intermetallic MgTiCu₄In₂ (P4/mmm, #123), Sc_Ti, substituted fraction x = 1/4 by r2SCAN+SOC => energy of substitution -0.65 eV
calcium iridium oxide (Ca₂Ir₃O₈) (R3̄m, #166), Ag_Ca, substituted fraction x = 1/4 by DFT (LDA) (remark: doubtful: it includes the strain energy of another functional's geometry) => energy of substitution 6.98 eV
SrSeO₃ (strontium selenite) (Pnma, #62), S_Se, substituted fraction x = 1/8 by WC (remark: doubtful: it includes the strain energy of another functional's geometry) => energy of substitution -2.35 eV
calcium zirconium vanadium oxide (CaZrV₂O₈) (I4̄m2, #119), Ti_V (site 1 of 2), substituted fraction x = 1/6 by DFT (r2SCAN) => energy of substitution 1.25 eV